DFT results

r2SCAN+rVV10 predicts that wurtzite Al0.75Sc0.25N with 8.33% La on the cation sublattice ((0001)-oriented film at -2% biaxial strain, single Al32Sc12La4N48 special quasirandom structure) has a density of 3.889 g/cm³, an effective polar phonon frequency (perpendicular to c) of 564 cm-1 and an effective polar phonon frequency (along c) of 470 cm-1.

r2SCAN+rVV10 predicts that polar orthorhombic (Pca21) HfO2 with La on 6.25% of the cation sites and Ta on 6.25% of the cation sites (σ = 0, single SQS configuration, Hf28La2Ta2O64) has a density of 10.242 g/cm³ and an effective polar phonon frequency of 296 cm-1.

PBEsol gives random vacancies on the Co sublattice of CoSi2 (space group Fm-3m) (concentration 9% on the cobalt sublattice, 2.9 per 100 sites overall) a density of 4.93 g/cm³ and a volume change from the perfect crystal with as many sites (uncertain by 0.5 points or more) of -1.3 %.

r2SCAN+rVV10 gives column-ordered wurtzite AlN with dopants occupying complete c-axis columns (Mg on 12.5% and Hf on 12.5% of all cation sites) (variable-cell relaxation to zero stress, Al36Mg6Hf6N48 supercell) a density of 4.455 g/cm³, an effective polar phonon frequency (perpendicular to c) of 637 cm-1 and an effective polar phonon frequency (along c) of 508 cm-1.

PBEsol gives randomly placed Zr vacancies in ZrN (space group Fm-3m) (2.9 per 100 lattice sites, or 6% of the Zr sites) a density of 7.08 g/cm³ and a volume change from the perfect crystal with as many sites (uncertain by 0.5 points or more) of -0.7 %.

r2SCAN+rVV10 gives wurtzite Al0.67Sc0.33N with 8.33% La on the cation sublattice (σ = 0, single SQS configuration, Al28Sc16La4N48) a density of 3.821 g/cm³, an effective polar phonon frequency (perpendicular to c) of 539 cm-1 and an effective polar phonon frequency (along c) of 439 cm-1.

rev-vdW-DF2 gives solid C8H18Ge2 (SMILES [CH3][Ge]([CH3])([CH3])[C]#[C][Ge]([CH3])([CH3])[CH3]) (molecular crystal, space group P21/c, 2 formula units per primitive cell, hypothetical packing copied from the Si analogue) a density of 1.458 g/cm³, a lattice constant along the unique axis of 10.354 Å and a lowest optical phonon wavenumber at Γ of 35 cm-1.

r2SCAN+rVV10 predicts that ZrO2:La (Pca2₁, 6.25% cation-site substitution, 1.56% of O sites vacant for charge balance) ((111)-oriented film at +2% biaxial strain, single Zr30La2O63 special quasirandom structure) has a density of 5.911 g/cm³ and an effective polar phonon frequency of 262 cm-1.